Simulation summary

| Crystal | Space group | Theory | Remark | Enthalpy of mixing ΔH_mix from the P4mm end members CsKMg2Sb2 and CsKMg2As2 [meV per atom] |
|---|---|---|---|---|
| As1 Cs2 K2 Mg4 Sb3 | I4mm, no. 107 | DFT-LDA | doubtful: it includes the strain energy of another functional's geometry | 10.10 |